Simulation summary

Task: estimate the rev-vdW-DF2//r²SCAN+rVV10 result for Zr(MeCp)2Me(OMe) adsorbed on hydroxylated α-Al2O3(0001), with 15.3 bridging OH per nm² (adsorbed without dissociation, 0.73/nm²) (remark: not checked against measurements).
Answer: ΔE_ads (negative means binding) -0.85 eV